PET-MAD-S 1.6 (machine-learned potential) run on Cu₃Ge (tricopper germanide) in I4/mmm, No. 139 finished: formation enthalpy = 0.0 eV/atom
SevenNet-0 (machine-learned potential) run on TaTi₃Ru₄ in Im3̄m, No. 229 finished: Voigt–Reuss–Hill shear modulus = 45.36 GPa, Hill Young's modulus E_H = 127.5 GPa, highest Gamma-point phonon wavenumber of the calculated cell = 184.1 cm^-1, energy of mixing ΔE_mix (reference states: TiRu and TaRu, both in space group Pm3̄m) = -10.56 meV atom⁻¹, ν_VRH = 0.406, longitudinal acoustic velocity (polycrystalline average) = 5.331 km/s
SCAN0 run on Fr₃TeSe in P3, No. 143, Sb(Se) center, 1 in 6 (remark: doubtful) finished: calculated largest spacing between adjacent energy levels near the Fermi level = 1.714 eV
HSEsol run on YRhAl₄Ge₂ in R3̄m, No. 166, (112̄0) slab, 6.1 Å film finished: calculated energy band gap = 0.0 eV
LDA run on Sc₄O₅ in I4/m, No. 87 finished: calculated energy band gap = 0.0 eV
MS-PBEl run on Ga3PAsSb in Pmn21, Pb substituting for Ga (next to 1 As, 2 P and 1 Sb), 1 in 12 finished: calculated E_LUMO − E_HOMO = 0.000 eV
r2SCAN run on Rb2CrCl4 in I4/mmm, (001) surface, 7.9 Å film finished: electron work function = 2.6 eV
optPBE-vdW run on NbMnPt₁₄ in P4/mmm, No. 123, Pd(Pt) center (site 1 of 5), 1 in 28 (remark: doubtful: it includes the strain energy of another functional's geometry) finished: ΔE_sub = -0.2 eV
r2SCAN+SOC run on Ta2W4Mo in R-3m finished: N(E) within ~0.4 eV of E_F = 0.380 states/eV per atom
r2SCAN+D3(BJ) run on HfTeSe4, Y substituting for Hf in a sheet, 25% Y finished: electron work function = 6.0 eV
HSE06 run on In₃P₂O₈ in I4̄3d, No. 220, S(P) center, 1 in 8 finished: calculated largest spacing between adjacent energy levels near the Fermi level = 4.143 eV, calculated E_LUMO − E_HOMO = 0.000 eV
r2SCAN run on Sc₃Pt₂Ga₃, (101̄0)-oriented film, about 12 Å thick (on the ordered crystal's own axes), with Ir for the outermost Pt finished: N(E) within ~0.2 eV of E_F = 0.545 states/eV per atom
r2SCAN run on 1T-hafnium(IV) selenide, 2D sheet, 1 layer finished: ionization potential (IP) = 5.9 eV
r2SCAN+rVV10 run on Bi₂OS₂ in Cmc2₁, No. 36, Sb(Bi) center (3-fold site), 1 in 12 (remark: doubtful: it includes the strain energy of another functional's geometry) finished: ΔE_sub = 0.3 eV
PBEsol+DMFT run on RhNiP in P6̄2m, No. 189 finished: maximum dynamically screened moment of a d shell in the paramagnetic state = 0.036 μB, largest instantaneous d-shell moment m_inst = 1.182 μB, quasiparticle mass enhancement = 1.149
PBEsol run on Pt₂AgS₃ in P3̄m1, No. 164 finished: incompressibility = 76 GPa